tetragonal Ca3 In12 Mg1 (P4/mmm) by r²SCAN -> resistivity times mean free path along worst axis 17.3 ×10⁻¹⁶ Ω m²
orthorhombic Sc3 Y13 (Amm2) by r²SCAN -> resistivity times mean free path along worst axis 31.3 ×10⁻¹⁶ Ω m², spin polarisation of current 23 %
ScZr2Zn5 (I4/mmm) by r²SCAN -> resistivity times mean free path along worst axis 28.2 ×10⁻¹⁶ Ω m²
orthorhombic Al2 Ca3 Cu9 (Immm) by r²SCAN -> resistivity times mean free path along worst axis 33.1 ×10⁻¹⁶ Ω m²